crystal & space group & functional & surface energy γ of the lowest-energy face in its most stable termination [J/m^2] & electron work function for the energetically most favorable surface orientation and termination [eV] \\
\hline
Y3As2S & Immm & r2SCAN meta-GGA & 0.72 & 2.94 \\